Computed values

transition-state theory on rev-vdW-DF2//r2SCAN+rVV10 (no better than guessing on published processes) run on clean Ru(0001) vs. SiOCH modelled as methylated a-SiO2 with 2.8 Si-CH3/nm² and 1.4 OH/nm², initial uptake of (ethylcyclopentadienyl)(pyrrolyl)ruthenium after the inhibitor acetylacetone (enol) (100 Pa; a full layer wherever it stays), precursor partial pressure 10 Pa (remark: this method missed its lab check on sticking probabilities; first steps on ideal surfaces, not a film's selectivity; one patch of a glass that a learned potential made; the slab may have a lower form; this approach missed its lab check on selectivity; uptake on Ru(0001) is rough) finished: log10 of the ratio of the uptake rate on Ru(0001) to that on SiOCH at 150 °C = -6.3, log10 of the ratio of the uptake rate on Ru(0001) to that on SiOCH at 250 °C = -6.0, log10 of the ratio of the uptake rate on Ru(0001) to that on SiOCH at 350 °C = -5.7